DFT results

With LDA, we obtain for a free-standing 2D crystal of ordered MoS0.5Se1.5 (+0.8% biaxial strain in its plane) (remark: doubtful) a VBM depth below vacuum of 6.00 eV.
With rVV10, we obtain for Ni11Ge2Te4 [P4mm] (at 8 GPa) a theoretical energy band gap of 0.00 eV.
With PBE, we obtain for WTa2 [P-3m1] a V/N of 17.5 Å3/atom.
With PET-OMat-S (machine-learned potential), we obtain for Sn2NiAg5 [Pm] (+3.6% biaxial strain in the (100) plane, other dimensions held) an energy difference ΔE with respect to the unstrained lattice of 21.38 meV atom⁻¹ and an average in-plane stress (tensile positive) of 4.676 GPa.
With PBE+U, we obtain for MgY2CrO6 [P21/c] a V/N of 11.3 Å3/atom.
Calculations on In6Co5Tm7Si3 [P-6] with PBE yield a V/N of 19.9 Å3/atom.
Calculations on WHf4C5 [R-3m] with BLYP yield a DOS within ~0.2 eV of EF of 0.203 states/eV per atom.
Calculations on WTa2C3 [C2/m] with PBEsol yield a minimum first-shell distance around C of 2.191 Å and a longest C bond length in the first coordination shell of 2.222 Å.